Relaxed structures from a DFT study of Re on Sn's site in free-standing monolayer 1T-SnS2

They can include metastable forms and reference structures, such as a clean host or a free molecule. Learned potentials proposed many of the starting structures, and made any amorphous part.

A slab (ReS72Sn35, net moment 3 μB), relaxed in HSE06:
108
Lattice="21.9573 0 0 -10.9787 19.0156 0 0 0 19" pbc="T T F"
S 5.475 1.054 8.042
S 9.146 1.054 8.042
S 12.815 1.054 8.048
S 3.649 4.217 8.044
S 7.316 4.225 8.039
S 10.98 4.225 8.042
S 14.642 4.224 8.048
S 5.485 7.395 8.044
S 9.149 7.397 8.042
S 12.811 7.396 8.045
S 16.472 7.392 8.049
S -3.659 10.564 8.05
S 7.32 10.57 8.049
S 10.979 10.569 8.047
S 14.638 10.568 8.048
S -5.492 13.735 8.05
S -1.83 13.733 8.048
S -7.322 16.902 8.049
S -3.663 16.902 8.047
S 0.002 16.902 8.048
S 1.728 0.999 8.117
S 20.224 0.999 8.124
S 16.482 1.054 8.055
S -0.002 4.226 8.052
S 18.306 4.215 8.052
S -1.829 7.392 8.054
S 1.827 7.393 8.051
S 0 10.563 8.051
S 3.659 10.566 8.051
S 1.832 13.735 8.052
S 5.492 13.738 8.058
S 9.153 13.747 8.055
S 12.803 13.745 8.05
S 3.665 16.903 8.057
S 7.32 16.903 8.06
S 10.977 17.016 8.123
Re 0.001 -0.002 9.502
Sn 3.648 0 9.498
Sn 7.313 0 9.492
Sn 10.979 0 9.495
Sn 14.645 0.001 9.504
Sn 18.309 0.001 9.511
Sn -1.823 3.159 9.507
Sn 1.822 3.161 9.5
Sn 5.484 3.167 9.489
Sn 9.147 3.168 9.488
Sn 12.81 3.169 9.494
Sn 16.472 3.168 9.5
Sn -3.656 6.333 9.502
Sn 0 6.335 9.505
Sn 3.656 6.334 9.496
Sn 7.318 6.338 9.49
Sn 10.979 6.338 9.492
Sn 14.64 6.338 9.496
Sn -5.489 9.508 9.498
Sn -1.83 9.506 9.502
Sn 1.829 9.507 9.501
Sn 5.489 9.508 9.497
Sn 9.149 9.509 9.494
Sn 12.809 9.509 9.495
Sn -7.322 12.682 9.499
Sn -3.661 12.678 9.499
Sn 0 12.677 9.5
Sn 3.661 12.678 9.504
Sn 7.322 12.682 9.504
Sn 10.979 12.681 9.499
Sn -5.493 15.849 9.5
Sn -1.831 15.847 9.497
Sn 1.831 15.847 9.503
Sn 5.493 15.849 9.512
Sn -9.154 15.855 9.504
Sn 9.153 15.856 9.512
S 0.002 2 10.887
S 3.662 2.114 10.947
S 7.316 2.113 10.938
S 10.977 2.114 10.941
S 14.639 2.114 10.949
S 5.489 5.28 10.94
S 9.147 5.281 10.939
S 12.808 5.282 10.944
S 16.468 5.282 10.949
S -3.659 8.449 10.95
S 3.66 8.447 10.947
S 7.32 8.449 10.943
S 10.979 8.451 10.944
S 14.638 8.451 10.946
S -5.491 11.623 10.948
S -1.831 11.621 10.949
S 9.151 11.62 10.949
S 12.809 11.622 10.947
S -3.661 14.792 10.947
S -0.002 14.791 10.949
S -9.246 18.017 10.886
S -5.499 17.961 10.947
S -1.834 17.962 10.943
S 1.83 17.962 10.95
S 9.25 18.017 10.893
S 18.297 2.115 10.958
S -1.825 5.273 10.955
S 1.828 5.272 10.951
S 0 8.451 10.952
S 1.829 11.621 10.951
S 5.492 11.621 10.951
S -7.324 14.799 10.952
S 3.659 14.791 10.956
S 7.325 14.797 10.961
S 10.981 14.788 10.957
S 5.499 17.961 10.96

A slab (ReS72Sn35, charge -1, net moment 2 μB), relaxed in r2SCAN+rVV10:
108
Lattice="21.931 0 0 -10.9655 18.9928 0 0 0 19" pbc="T T F"
S 9.142 1.05 8.033
S 12.794 1.049 8.036
S 5.49 1.059 8.039
S 16.438 1.053 8.029
S -0.013 4.236 8.024
S 3.663 4.225 8.039
S 7.312 4.222 8.033
S 10.971 4.22 8.028
S 14.625 4.217 8.033
S 18.279 4.213 8.031
S -1.827 7.392 8.038
S 1.829 7.39 8.037
S 5.48 7.393 8.033
S 9.14 7.391 8.028
S 12.797 7.389 8.027
S 16.455 7.387 8.032
S -3.653 10.553 8.042
S -0.002 10.554 8.047
S 3.646 10.551 8.045
S 7.305 10.556 8.037
S 10.964 10.558 8.033
S 14.625 10.558 8.033
S -5.478 13.715 8.039
S -1.827 13.715 8.047
S 5.465 13.704 8.041
S 9.131 13.709 8.029
S 12.788 13.724 8.032
S 7.252 16.849 7.998
S -7.304 16.864 8.025
S -3.651 16.881 8.038
S -0.006 16.875 8.045
S 3.635 16.874 8.041
S 20.212 0.991 8.105
S 1.819 13.712 8.051
S 10.964 17.008 8.105
S 1.719 0.992 8.151
Re 0 -0.001 9.498
Sn 3.639 0.011 9.521
Sn 7.302 0.005 9.501
Sn 10.965 0 9.504
Sn -1.811 3.136 9.497
Sn 1.829 3.146 9.52
Sn 5.48 3.164 9.507
Sn 9.14 3.165 9.493
Sn 12.801 3.163 9.496
Sn 16.465 3.154 9.502
Sn -3.646 6.316 9.498
Sn 0.002 6.311 9.496
Sn 3.655 6.322 9.5
Sn 7.311 6.333 9.493
Sn 10.968 6.333 9.49
Sn 14.627 6.328 9.492
Sn -5.483 9.496 9.499
Sn -1.828 9.49 9.508
Sn 1.826 9.488 9.509
Sn 5.483 9.496 9.504
Sn 9.139 9.505 9.496
Sn 12.793 9.504 9.492
Sn -7.319 12.677 9.499
Sn -3.661 12.665 9.509
Sn -0.003 12.66 9.516
Sn 3.654 12.66 9.514
Sn 7.31 12.671 9.503
Sn 10.964 12.682 9.503
Sn -5.5 15.839 9.497
Sn -1.836 15.83 9.51
Sn 1.825 15.828 9.514
Sn 5.485 15.829 9.497
Sn 9.135 15.846 9.478
Sn -9.156 15.856 9.499
Sn 3.663 18.988 9.503
Sn 7.326 18.982 9.477
S 9.247 18 10.846
S 0 1.984 10.891
S -9.247 18.001 10.892
S 3.711 2.143 11.002
S 7.329 2.118 10.965
S 10.971 2.118 10.962
S 14.618 2.112 10.965
S 18.27 2.129 10.973
S -1.823 5.268 10.965
S 1.833 5.282 10.971
S 5.499 5.288 10.965
S 9.147 5.281 10.957
S 12.794 5.279 10.957
S 16.444 5.278 10.961
S -3.66 8.434 10.966
S -0.001 8.434 10.968
S 3.659 8.436 10.969
S 7.32 8.443 10.962
S 10.968 8.441 10.957
S 14.619 8.44 10.958
S -5.491 11.606 10.967
S -1.833 11.603 10.975
S 1.825 11.601 10.979
S 5.486 11.601 10.973
S 9.138 11.604 10.965
S 12.793 11.602 10.961
S -7.315 14.78 10.966
S -3.662 14.775 10.969
S -0.006 14.773 10.979
S 3.654 14.772 10.974
S 7.305 14.769 10.963
S 10.979 14.758 10.973
S -5.474 17.939 10.971
S -1.83 17.944 10.969
S 1.824 17.944 10.973
S 5.477 17.934 10.962

A slab (ReS72Sn35, charge -1), relaxed in r2SCAN+rVV10:
108
Lattice="21.931 0 0 -10.9655 18.9928 0 0 0 19" pbc="T T F"
S 5.498 1.055 8.036
S 9.142 1.051 8.044
S 12.79 1.051 8.045
S 16.435 1.055 8.039
S 3.662 4.235 8.037
S 7.312 4.223 8.043
S 10.966 4.221 8.043
S 14.62 4.222 8.044
S 18.27 4.234 8.039
S -0.001 4.274 8.014
S -1.83 7.402 8.048
S 1.831 7.402 8.048
S 5.481 7.393 8.046
S 9.137 7.388 8.044
S 12.794 7.388 8.044
S 16.451 7.392 8.046
S 7.305 10.552 8.048
S 10.966 10.551 8.046
S 14.627 10.552 8.046
S -5.471 13.707 8.048
S 5.471 13.707 8.05
S 9.13 13.706 8.04
S 12.801 13.705 8.039
S -7.264 16.856 8.014
S -3.64 16.878 8.046
S 3.64 16.878 8.048
S 7.264 16.857 8.016
S 1.733 1 8.119
S 20.198 1 8.122
S -3.651 10.554 8.052
S 0.001 10.557 8.055
S 3.652 10.555 8.054
S -1.822 13.715 8.054
S 1.824 13.715 8.056
S 0.001 16.878 8.052
S 10.965 16.992 8.123
Re 0 0.001 9.342
Sn 7.304 0.001 9.508
Sn 10.966 0.001 9.513
Sn 14.627 0.002 9.511
Sn -1.814 3.166 9.506
Sn 1.815 3.167 9.502
Sn 5.471 3.159 9.506
Sn 9.135 3.164 9.507
Sn 12.796 3.164 9.508
Sn 16.46 3.16 9.508
Sn -3.652 6.325 9.51
Sn 0.001 6.326 9.503
Sn 3.653 6.326 9.511
Sn 7.307 6.33 9.509
Sn 10.966 6.332 9.508
Sn 14.625 6.33 9.509
Sn -5.483 9.496 9.515
Sn -1.828 9.495 9.518
Sn 1.829 9.495 9.519
Sn 5.484 9.497 9.516
Sn 9.138 9.501 9.511
Sn 12.794 9.501 9.51
Sn -7.313 12.667 9.511
Sn -3.657 12.663 9.518
Sn 0 12.663 9.521
Sn 3.658 12.663 9.52
Sn 7.314 12.667 9.513
Sn 10.966 12.676 9.509
Sn -9.129 15.838 9.505
Sn -5.487 15.832 9.502
Sn -1.829 15.83 9.517
Sn 1.829 15.83 9.519
Sn 5.488 15.832 9.504
Sn 9.129 15.839 9.506
Sn -7.316 18.982 9.503
Sn 7.317 18.982 9.507
S 0.002 1.933 10.816
S -9.289 18.027 10.817
S 9.292 18.028 10.818
S 3.682 2.127 10.977
S 7.317 2.115 10.972
S 10.965 2.116 10.975
S 14.614 2.115 10.974
S 18.249 2.128 10.98
S -1.826 5.284 10.977
S 1.827 5.282 10.976
S 5.49 5.279 10.973
S 9.141 5.278 10.973
S 12.791 5.278 10.973
S 16.442 5.28 10.974
S -3.659 8.439 10.981
S 0 8.442 10.98
S 3.66 8.439 10.982
S 7.315 8.439 10.977
S 10.966 8.439 10.974
S 14.617 8.439 10.977
S -5.487 11.604 10.981
S -1.829 11.607 10.985
S 1.829 11.606 10.986
S 5.488 11.604 10.983
S 9.139 11.6 10.976
S 12.793 11.6 10.975
S 10.966 14.743 10.979
S -7.303 14.77 10.977
S -3.655 14.773 10.979
S 0 14.775 10.985
S 3.655 14.773 10.981
S 7.304 14.77 10.979
S -5.477 17.935 10.975
S -1.827 17.944 10.979
S 1.827 17.944 10.98
S 5.477 17.934 10.978

A slab (ReS72Sn35, charge -1, net moment 4 μB), relaxed in r2SCAN+rVV10:
108
Lattice="21.931 0 0 -10.9655 18.9928 0 0 0 19" pbc="T T F"
S 5.475 1.058 8.04
S 9.122 1.062 8.035
S 12.804 1.062 8.028
S 16.455 1.058 8.024
S 0.001 4.213 8.031
S 3.648 4.209 8.038
S 7.307 4.206 8.035
S 10.963 4.219 8.032
S 14.621 4.207 8.025
S 18.285 4.211 8.028
S -1.836 7.388 8.034
S 1.838 7.387 8.035
S 5.469 7.387 8.033
S 9.148 7.391 8.029
S 12.781 7.392 8.027
S 16.462 7.39 8.029
S -3.656 10.54 8.033
S 3.656 10.538 8.029
S 10.966 10.542 8.026
S 0 10.55 8.034
S 7.31 10.554 8.027
S 14.621 10.556 8.031
S -5.496 13.727 8.036
S -1.819 13.726 8.034
S 1.817 13.724 8.028
S 5.497 13.724 8.024
S 9.137 13.733 8.025
S 12.798 13.733 8.03
S -7.311 16.882 8.038
S -3.66 16.884 8.041
S -0.002 16.872 8.033
S 3.658 16.883 8.028
S 7.313 16.881 8.024
S 1.723 1 8.109
S 20.213 0.999 8.101
S 10.968 17.004 8.105
Re 0.001 -0.001 9.501
Sn 3.646 0 9.508
Sn 7.306 0.001 9.507
Sn 10.966 0 9.5
Sn 14.625 0 9.493
Sn 18.285 0.001 9.493
Sn -1.822 3.158 9.498
Sn 1.822 3.159 9.505
Sn 5.48 3.165 9.505
Sn 9.137 3.166 9.502
Sn 12.793 3.165 9.495
Sn 16.45 3.165 9.49
Sn -3.653 6.327 9.498
Sn 0 6.331 9.504
Sn 3.653 6.327 9.505
Sn 7.31 6.331 9.501
Sn 10.965 6.331 9.498
Sn 14.62 6.331 9.494
Sn -5.483 9.496 9.499
Sn -1.828 9.497 9.502
Sn 1.828 9.497 9.501
Sn 5.483 9.496 9.497
Sn 9.137 9.496 9.494
Sn 12.793 9.496 9.495
Sn -7.312 12.665 9.5
Sn -3.655 12.662 9.504
Sn 0.001 12.662 9.5
Sn 3.656 12.662 9.495
Sn 7.313 12.666 9.491
Sn 10.965 12.662 9.493
Sn -9.143 15.833 9.503
Sn -5.485 15.829 9.509
Sn -1.828 15.828 9.505
Sn 1.828 15.828 9.497
Sn 5.485 15.829 9.493
Sn 9.141 15.834 9.497
S -0.002 1.988 10.896
S -9.247 17.993 10.901
S 9.243 17.994 10.892
S 3.653 2.112 10.975
S 7.308 2.111 10.971
S 10.968 2.122 10.967
S 14.626 2.11 10.959
S 18.275 2.111 10.962
S -1.832 5.26 10.968
S 1.829 5.261 10.973
S 5.47 5.27 10.972
S 9.148 5.27 10.969
S 12.785 5.268 10.965
S 16.461 5.267 10.963
S -3.655 8.437 10.966
S 3.656 8.44 10.967
S 10.965 8.443 10.963
S 0 8.452 10.97
S 7.309 8.456 10.966
S 14.622 8.453 10.965
S -5.496 11.603 10.969
S -1.815 11.601 10.97
S 1.818 11.602 10.967
S 5.496 11.606 10.961
S 9.127 11.606 10.96
S 12.801 11.605 10.963
S -7.319 14.781 10.972
S -3.656 14.786 10.974
S 0.003 14.773 10.967
S 3.659 14.786 10.962
S 7.316 14.782 10.96
S 10.963 14.779 10.967
S -5.489 17.935 10.976
S -1.839 17.931 10.973
S 1.844 17.931 10.965
S 5.49 17.934 10.96

A slab (ReS72Sn35, charge -1, net moment 2 μB), relaxed in HSE06:
108
Lattice="21.9573 0 0 -10.9787 19.0156 0 0 0 19" pbc="T T F"
S 12.804 1.057 8.044
S 16.461 1.059 8.031
S -0.007 4.24 8.049
S 18.304 4.219 8.048
S -3.66 10.564 8.05
S -0.003 10.56 8.045
S 3.653 10.555 8.042
S 7.317 10.56 8.044
S -1.835 13.733 8.045
S 1.819 13.727 8.033
S 5.474 13.716 8.024
S 9.148 13.726 8.031
S 12.806 13.742 8.049
S -0.012 16.902 8.042
S 3.637 16.899 8.024
S 7.266 16.873 7.987
S 20.235 1 8.111
S 5.494 1.063 8.08
S 9.147 1.058 8.06
S 3.668 4.226 8.08
S 7.319 4.225 8.075
S 10.979 4.227 8.058
S 14.641 4.225 8.052
S -1.83 7.397 8.051
S 1.834 7.391 8.055
S 5.49 7.393 8.06
S 9.15 7.395 8.059
S 12.81 7.396 8.054
S 16.473 7.394 8.051
S 10.979 10.567 8.052
S 14.64 10.569 8.051
S -5.488 13.733 8.052
S -7.311 16.891 8.052
S -3.662 16.909 8.056
S 10.984 17.024 8.113
S 1.734 1.001 8.182
Re 0 -0.001 9.5
Sn 3.64 0.012 9.543
Sn 7.311 0.005 9.517
Sn 10.979 0 9.498
Sn -1.809 3.135 9.5
Sn 1.829 3.146 9.541
Sn 5.486 3.167 9.538
Sn 9.152 3.169 9.514
Sn 12.817 3.166 9.5
Sn 16.487 3.158 9.499
Sn -3.65 6.322 9.5
Sn 0.001 6.317 9.5
Sn 3.659 6.329 9.516
Sn 7.32 6.341 9.514
Sn 10.982 6.341 9.507
Sn 14.645 6.336 9.499
Sn -5.489 9.508 9.499
Sn -1.831 9.501 9.498
Sn 1.828 9.499 9.496
Sn 5.489 9.508 9.497
Sn 9.151 9.516 9.5
Sn 12.809 9.515 9.5
Sn -7.328 12.693 9.5
Sn -3.666 12.68 9.499
Sn -0.003 12.675 9.489
Sn 3.658 12.675 9.481
Sn 7.319 12.687 9.481
Sn 10.978 12.699 9.5
Sn -1.838 15.849 9.497
Sn 1.827 15.847 9.481
Sn 5.493 15.849 9.46
Sn -9.169 15.88 9.503
Sn -5.508 15.858 9.501
Sn 9.149 15.869 9.459
Sn 3.669 19.011 9.481
Sn 7.34 19.004 9.459
S 9.246 18.015 10.82
S -0.005 1.991 10.887
S 14.639 2.107 10.942
S 16.466 5.283 10.947
S -3.661 8.448 10.947
S 0 8.45 10.946
S 14.639 8.451 10.948
S -5.493 11.621 10.948
S -1.83 11.62 10.943
S 1.829 11.621 10.937
S 5.488 11.622 10.936
S 9.144 11.624 10.942
S 12.808 11.618 10.948
S -3.661 14.791 10.946
S 0 14.789 10.937
S 3.659 14.79 10.921
S 7.31 14.789 10.919
S -9.257 18.016 10.89
S 1.831 17.958 10.936
S 5.485 17.952 10.919
S 3.714 2.144 11.013
S 7.343 2.117 10.973
S 10.99 2.113 10.953
S 18.288 2.125 10.95
S -1.827 5.274 10.952
S 1.831 5.291 10.968
S 5.505 5.301 10.973
S 9.16 5.288 10.962
S 12.813 5.283 10.951
S 3.661 8.456 10.952
S 7.325 8.461 10.953
S 10.981 8.455 10.952
S -7.324 14.796 10.953
S 10.985 14.775 10.952
S -5.481 17.956 10.969
S -1.825 17.959 10.952

A slab (ReS72Sn35, charge -2, net moment 1 μB), relaxed in r2SCAN+rVV10:
108
Lattice="21.931 0 0 -10.9655 18.9928 0 0 0 19" pbc="T T F"
S 5.497 1.062 8.041
S 9.136 1.052 8.03
S 12.789 1.052 8.023
S 16.433 1.062 8.026
S 3.668 4.23 8.041
S 7.306 4.218 8.045
S 10.962 4.219 8.034
S 14.62 4.22 8.035
S 18.265 4.23 8.03
S 0.002 4.273 7.999
S -1.832 7.397 8.015
S 1.835 7.396 8.018
S 5.48 7.387 8.029
S 9.135 7.385 8.034
S 12.792 7.386 8.031
S 16.45 7.389 8.024
S -3.653 10.554 8.012
S 0.001 10.556 8.006
S 3.653 10.552 8.012
S 7.306 10.551 8.024
S 10.965 10.553 8.038
S 14.623 10.553 8.025
S -5.475 13.709 8.018
S -1.824 13.716 8.008
S 1.824 13.715 8.004
S 5.477 13.706 8.009
S 9.137 13.699 8.028
S 12.796 13.701 8.033
S -7.261 16.856 8
S -3.643 16.883 8.021
S -0.001 16.881 8.012
S 3.642 16.881 8.008
S 7.265 16.857 7.986
S 1.707 0.988 8.147
S 20.225 0.988 8.139
S 10.967 17.025 8.142
Re -0.001 0 9.508
Sn 3.625 0 9.509
Sn 7.296 -0.001 9.499
Sn 10.965 -0.001 9.486
Sn 14.635 0 9.485
Sn 18.306 0.001 9.495
Sn -1.812 3.139 9.503
Sn 1.814 3.141 9.512
Sn 5.462 3.154 9.522
Sn 9.131 3.161 9.501
Sn 12.798 3.161 9.495
Sn 16.467 3.155 9.508
Sn -3.647 6.318 9.489
Sn 0 6.309 9.475
Sn 3.648 6.319 9.497
Sn 7.303 6.328 9.501
Sn 10.964 6.33 9.497
Sn 14.627 6.328 9.494
Sn -5.483 9.496 9.484
Sn -1.827 9.49 9.473
Sn 1.828 9.49 9.474
Sn 5.483 9.497 9.485
Sn 9.137 9.503 9.496
Sn 12.793 9.503 9.495
Sn -7.317 12.675 9.492
Sn -3.661 12.666 9.475
Sn 0.001 12.662 9.468
Sn 3.662 12.666 9.47
Sn 7.318 12.674 9.486
Sn 10.966 12.684 9.512
Sn -5.502 15.84 9.479
Sn -1.833 15.831 9.476
Sn 1.834 15.831 9.47
Sn 5.502 15.839 9.464
Sn -9.153 15.85 9.505
Sn 9.151 15.852 9.494
S -0.002 1.972 10.871
S -3.658 8.444 10.946
S 0 8.446 10.937
S 3.659 8.447 10.95
S -5.481 11.601 10.948
S -1.825 11.608 10.935
S 1.829 11.609 10.933
S 5.482 11.604 10.945
S -3.65 14.769 10.939
S 0.003 14.771 10.934
S 3.655 14.772 10.93
S 1.826 17.938 10.944
S -9.261 18.008 10.87
S 9.254 18.005 10.863
S 3.708 2.141 11.014
S 7.328 2.113 10.971
S 10.967 2.112 10.958
S 14.604 2.111 10.96
S 18.222 2.14 11
S -1.832 5.299 10.959
S 1.83 5.301 10.964
S 5.494 5.291 10.971
S 9.144 5.279 10.964
S 12.788 5.278 10.96
S 16.437 5.289 10.961
S 7.313 8.442 10.958
S 10.965 8.435 10.96
S 14.618 8.44 10.955
S 9.13 11.591 10.961
S 12.799 11.59 10.963
S 10.962 14.71 11.003
S -7.292 14.756 10.962
S 7.292 14.759 10.951
S -5.46 17.928 10.966
S -1.82 17.938 10.952
S 5.462 17.929 10.95

A slab (ReS72Sn35, charge -2, net moment 3 μB), relaxed in r2SCAN+rVV10:
108
Lattice="21.931 0 0 -10.9655 18.9928 0 0 0 19" pbc="T T F"
S 9.146 1.063 8.042
S 12.779 1.063 8.028
S 16.449 1.064 8.012
S -0.01 4.24 8.036
S 10.968 4.207 8.04
S 14.624 4.22 8.036
S 18.282 4.207 8.032
S 9.125 7.395 8.044
S 12.81 7.395 8.038
S 16.444 7.394 8.043
S 3.642 10.543 8.044
S 7.309 10.535 8.034
S 14.625 10.543 8.043
S 10.965 10.554 8.039
S -5.473 13.72 8.046
S -1.846 13.722 8.046
S 1.826 13.715 8.032
S 5.459 13.705 8.018
S 9.144 13.71 8.017
S 12.781 13.728 8.035
S -7.308 16.87 8.033
S -3.656 16.875 8.044
S -0.014 16.877 8.037
S 3.634 16.867 8.015
S 7.256 16.853 7.976
S 20.218 0.995 8.099
S 5.481 1.072 8.056
S 3.667 4.218 8.063
S 7.308 4.222 8.059
S -1.817 7.395 8.052
S 1.821 7.391 8.056
S 5.492 7.39 8.052
S -0.004 10.533 8.051
S -3.656 10.552 8.054
S 10.969 17.011 8.106
S 1.723 0.999 8.162
Re -0.001 0.001 9.499
Sn 3.64 0.012 9.532
Sn 7.304 0.005 9.514
Sn 10.965 0 9.503
Sn -1.811 3.139 9.498
Sn 1.831 3.15 9.537
Sn 5.481 3.165 9.535
Sn 9.141 3.167 9.516
Sn 12.801 3.164 9.5
Sn 16.465 3.154 9.499
Sn -3.648 6.318 9.511
Sn 0 6.313 9.517
Sn 3.656 6.326 9.528
Sn 7.313 6.334 9.521
Sn 10.969 6.333 9.51
Sn 14.626 6.328 9.504
Sn -5.483 9.497 9.515
Sn -1.83 9.492 9.524
Sn 1.824 9.491 9.52
Sn 5.482 9.497 9.511
Sn 9.14 9.503 9.505
Sn 12.794 9.502 9.505
Sn -7.319 12.675 9.51
Sn -3.662 12.665 9.519
Sn -0.005 12.66 9.514
Sn 3.651 12.66 9.498
Sn 7.308 12.668 9.489
Sn 10.964 12.68 9.503
Sn -5.501 15.838 9.504
Sn -1.836 15.829 9.511
Sn 1.823 15.826 9.495
Sn 5.484 15.828 9.469
Sn 9.135 15.843 9.467
Sn 12.774 15.855 9.504
Sn 3.66 18.988 9.484
Sn 7.324 18.98 9.461
S 9.24 17.997 10.835
S -0.005 1.977 10.893
S 7.297 14.78 10.945
S 5.485 17.924 10.942
S -9.253 17.999 10.897
S 3.707 2.136 11.024
S 7.328 2.123 10.989
S 10.978 2.113 10.972
S 14.623 2.114 10.96
S 18.273 2.118 10.966
S -1.816 5.258 10.98
S 1.82 5.278 10.996
S 5.504 5.283 10.996
S 9.136 5.273 10.986
S 12.811 5.266 10.974
S 16.438 5.266 10.97
S -3.66 8.447 10.985
S 0.001 8.437 10.986
S 7.321 8.45 10.979
S 14.62 8.439 10.974
S 3.655 8.456 10.988
S 10.967 8.459 10.976
S -5.48 11.603 10.983
S -1.845 11.6 10.988
S 1.84 11.6 10.98
S 5.473 11.606 10.968
S 9.142 11.606 10.965
S 12.781 11.601 10.972
S -7.318 14.793 10.976
S -3.661 14.779 10.977
S -0.003 14.79 10.975
S 3.658 14.775 10.952
S 10.974 14.758 10.973
S -5.487 17.932 10.985
S -1.818 17.932 10.977
S 1.82 17.932 10.963

A slab (ReS72Sn35, charge -2, net moment 1 μB), relaxed in HSE06:
108
Lattice="21.9573 0 0 -10.9787 19.0156 0 0 0 19" pbc="T T F"
S -0.002 4.286 8.006
S -1.84 7.412 8.041
S 1.838 7.412 8.04
S -3.659 10.565 8.046
S 0 10.569 8.04
S 3.658 10.565 8.047
S -5.48 13.717 8.04
S -1.826 13.731 8.04
S 1.825 13.731 8.041
S 5.479 13.718 8.044
S -7.266 16.872 8.004
S -3.64 16.902 8.039
S 0 16.902 8.047
S 3.64 16.902 8.044
S 7.265 16.872 8.009
S 1.711 0.99 8.149
S 5.508 1.066 8.054
S 9.154 1.057 8.057
S 12.804 1.056 8.06
S 16.449 1.065 8.059
S 3.676 4.238 8.054
S 7.32 4.227 8.072
S 10.979 4.227 8.071
S 14.636 4.226 8.075
S 18.279 4.237 8.058
S 5.491 7.4 8.058
S 9.15 7.395 8.071
S 12.806 7.394 8.072
S 16.465 7.399 8.06
S 7.316 10.561 8.06
S 10.978 10.563 8.075
S 14.64 10.56 8.059
S 9.146 13.712 8.059
S 12.809 13.712 8.057
S 20.241 0.99 8.15
S 10.977 17.037 8.151
Re -0.001 0 9.497
Sn 3.623 0 9.497
Sn 7.303 0.001 9.501
Sn 10.978 0.001 9.504
Sn 14.654 0 9.505
Sn 18.334 0 9.502
Sn -1.812 3.137 9.501
Sn 1.811 3.138 9.499
Sn 5.468 3.157 9.526
Sn 9.143 3.166 9.516
Sn 12.814 3.166 9.518
Sn 16.488 3.157 9.53
Sn -3.653 6.324 9.503
Sn -0.001 6.313 9.475
Sn 3.652 6.325 9.501
Sn 7.312 6.335 9.516
Sn 10.978 6.338 9.523
Sn 14.643 6.335 9.518
Sn -5.49 9.508 9.504
Sn -1.831 9.501 9.491
Sn 1.83 9.501 9.491
Sn 5.489 9.508 9.504
Sn 9.148 9.515 9.518
Sn 12.808 9.515 9.518
Sn -7.328 12.69 9.502
Sn -3.667 12.68 9.491
Sn 0 12.677 9.487
Sn 3.665 12.68 9.493
Sn 7.326 12.691 9.505
Sn 10.978 12.702 9.53
Sn -9.167 15.876 9.5
Sn -5.512 15.859 9.474
Sn -1.836 15.851 9.491
Sn 1.835 15.851 9.493
Sn 5.51 15.859 9.478
Sn 9.166 15.877 9.501
S 0 1.977 10.847
S -9.268 18.028 10.845
S 9.266 18.028 10.848
S -1.831 5.3 10.946
S 1.831 5.3 10.945
S -3.663 8.454 10.949
S 0 8.45 10.933
S 3.661 8.453 10.948
S -5.489 11.617 10.948
S -1.83 11.621 10.938
S 1.828 11.621 10.939
S -7.304 14.78 10.945
S -3.661 14.791 10.932
S -0.001 14.79 10.938
S 3.659 14.79 10.935
S 7.303 14.78 10.949
S -5.473 17.951 10.944
S -1.827 17.961 10.948
S 5.472 17.951 10.949
S 3.711 2.143 10.992
S 7.336 2.114 10.962
S 10.978 2.115 10.962
S 14.62 2.114 10.967
S 18.246 2.143 10.995
S 5.498 5.297 10.963
S 9.152 5.284 10.968
S 12.803 5.284 10.97
S 16.458 5.297 10.966
S 10.978 8.447 10.97
S 7.32 8.45 10.962
S 14.636 8.451 10.963
S 5.487 11.617 10.95
S 9.14 11.604 10.967
S 12.817 11.605 10.966
S 10.978 14.73 10.996
S 1.825 17.96 10.95
